Simulation summary

[LDA] Ag₂ZnIn(100) slab (No. 139), 8.3 Å film: work function = 4.57 eV
[r2SCAN+D4] RbLiZnO₂(110) slab (No. 12), 12.7 Å film: surface energy = 1.03 J/m²
[DD-RSH-CAM] α-GeTe (R3m), Cd substituting for Ge, 1 in 16: calculated widest gap near the Fermi level = 0.342 eV, calculated gap between filled and empty levels = 0.342 eV [experiment: undoped GeTe (R3m): optical gap = 0.8 eV (crystalline, approximate absorption edge, probably Burstein-shifted above the true gap)]
[PBEsol] RuCoCu, (10-10) film, about 9 Å thick: net moment = 0.60 μB per atom
[MACE-MPA-0 (machine-learned potential)] monoclinic ZrO2 (P21/c), Ga substituting for Zr, 1 in 8: substitution energy = 6.65 eV
[r2SCAN] Mn₃Fe₆Co₂Ni₄ (No. 2): calculated band gap = 0.00 eV
[r2SCAN] FeGa (No. 166), Al(Fe) (site 2 of 3), 1 in 13: density of states within about 0.4 eV of the Fermi level = 0.426 states/eV per atom, spin polarisation near the Fermi level = -58.00 %, net spin moment of the cell = 25.85 μB, largest spin moment on one atom = 2.608 μB
[mBEEF] FePt₄Ni₄ (No. 139): net moment = 0.90 μB per atom
[WC] Zr2TiSiO8 (Cmm2), neutral Zr vacancy (site 2 of 2), 48-atom cell: net spin moment of the cell = 4 μB, largest spin moment on one atom = 0.691 μB
[r2SCAN] MoIr2Al8 (Immm), neutral Mo vacancy, 44-atom cell: density of states within about 0.4 eV of the Fermi level = 0.210 states/eV per atom
[HSE06] Cd3Zn3S4Se2 (P1), neutral Cd vacancy (next to 2 S and 2 Se), 36-atom cell: calculated widest gap near the Fermi level = 1.669 eV, calculated gap between filled and empty levels = 0.271 eV, net spin moment of the cell = 2 μB, largest spin moment on one atom = 0.465 μB
[r2SCAN] Fe₂Si₃Ge₅As₃P₅ (No. 1): onset of strong absorption (10 per μm) = 1.892 eV, reflectance at 589 nm = 46.79 %, refractive index at 589 nm = 5.187, extinction coefficient at 589 nm = 0.844, refractive index at 193 nm = 1.499, extinction coefficient at 193 nm = 3.030
[vdW-DF2] SrRuZnP(101) slab (No. 129), 11.1 Å film (remark: doubtful: it includes the strain energy of another functional's geometry): surface energy = 0.83 J/m²
[WC] cadmium cyanamide(110) slab (No. 122), 3.4 Å film: surface energy = 0.34 J/m²
[r2SCAN] SnPtO₄ (No. 10), neutral Va(Sn), 24-atom cell (remark: doubtful): net spin moment of the cell = 4.002 μB
[HSE06] LaFe3Ge2 (P63/mmc), neutral N interstitial, 36-atom cell (remark: doubtful): net spin moment of the cell = 47.48 μB
[r2SCAN+D3(BJ)-ATM] Cs₂SrZn₂S₄(010) slab (No. 12), 8.1 Å film: surface energy = 0.61 J/m²
[HSE06] CaSc₄Ni₅(110) slab (No. 123), 9.0 Å film: work function = 3.29 eV
[PBEsol] Na₂TiNi₂S₄ (No. 12): lowest optical phonon at the zone centre (negative if imaginary) = 93.15 cm⁻¹
[HSE06] BaScAuTe₃(110) slab (No. 63), 4.2 Å film (remark: doubtful: the cells may differ in a second way, such as a distortion that only some of them made, so their differences needn't come from the stated change): calculated smallest direct gap = 1.263 eV
[mBEEF] CaAu₂SiGe (No. 42): density of states within about 0.4 eV of the Fermi level = 0.287 states/eV per atom
[PBEsol] Ir₂NiCu₂Al₅(010) slab (No. 38), 8.3 Å film: surface energy = 1.55 J/m²
[PBEsol] CdHg3S2SeTe (Amm2): energy of formation = -0.23 eV per atom
[SevenNet-0 (machine-learned potential)] Co2NiAl5 (I4mm): energy of formation = -0.47 eV per atom